| formula | space group | case | functional | remark | activation energy for H2S* dissociation (this run's DFT functional) [eV] | ETS for H2S dissociation with this run's functional [eV] | energy of side-by-side H2S dissociation products with the DFT functional chosen for the trial [eV] |
|---|---|---|---|---|---|---|---|
| BiScS3 | P21/m | (10-1) surface | r²SCAN+rVV10 | on (10−1), nearest to S and Sc | 0.52 | -0.26 | -0.41 |